Simulation summary

crystal	space group	functional	remark	E_f [eV per atom]
Cd2PbSe3SrTe	#6	r²SCAN+rVV10	doubtful: it includes the strain energy of another functional's geometry	-1.0